Compound  Symmetry  Theory  Remark  Heat of formation [eV per atom]
ordered Mg2Ge0.5Si0.5O4  No. 156  DFT-PBE  doubtful: it includes the strain energy of another functional's geometry  -2.47
lead zinc selenide (PbZnSe2)  No. 187  vdW-DF2  doubtful: it includes the strain energy of another functional's geometry  -0.41